First-principles data

Calculations on the (110) surface of Zr4CrZn3 in P4/mmm (6.9 Å film) with HSE06 (remark: doubtful: the cells may be in different spin or electronic states, so their differences needn't come from the stated change) yield a net magnetization of 0.48 μ_B/atom.
With r2SCAN, we obtain for a barium-on-cerium substitution in cubic CeMnNi₄ in F4̄3m (sublattice concentration 1/4) (remark: doubtful: it includes the strain energy of another functional's geometry) a substitutional energy of 3.13 eV.
With rev-vdW-DF2, we obtain for triclinic Co₇Al₁₂ in P1̄ a DOS within ~0.4 eV of E_F of 0.596 states/eV per atom.
With SevenNet-0 (machine-learned potential), we obtain for a gold-on-nickel substitution (site 2 of 2) in monoclinic Ni₃GeS₂Se₂ in C2 (sublattice concentration 1/12) a substitutional energy of 0.66 eV.
Calculations on a neutral Mn vacancy in Rb3Mn2Br7 in I4/mmm (24-atom cell) with PBEsol+DMFT (remark: not the ground state) yield a maximum long-time d-shell magnetic moment in the paramagnetic phase of 4.587 μ_B and a largest instantaneous d-electron local moment of 4.639 μ_B.
Calculations on As substituting for S (site 1 of 5) in Sn3Pt2S10 in C2/m (1 in 30) with r²SCAN+rVV10 yield a substitutional energy of 2.25 eV.
With HSE06, we obtain for the (101) surface plane of tetragonal Fe₂CoB₂ in P4/mbm (6.3 Å thick) a calculated energy band gap of 0.00 eV.
Calculations on the (100) surface plane of tetragonal YRhAu₂ in I4̄m2 (10.4 Å thick) with HSE06 yield a calculated energy band gap of 0.00 eV.
Calculations on the (100) surface plane of tetragonal La₂RuZn₄ in P4/nmm (7.1 Å thick) with PBEsol yield a γ_surf of 1.10 J m-2.
Calculations on Hg substituting for Au (site 2 of 2) in Ba6IrPtAu2 in R3 (12.5% Hg) with HSE06 yield a DOS within ~0.4 eV of E_F of 0.568 states/eV per atom.
With TPSS, we obtain for Ca2NbN3 in C2/c (remark: doubtful: it includes the strain energy of another functional's geometry) a formation enthalpy of -1.21 eV per atom.
Calculations on the (001) surface plane of tetragonal ordered Mg₀.₂Cd₀.₈O in I4/mmm (11.5 Å thick) with HSE06 yield an electron affinity of 3.96 eV.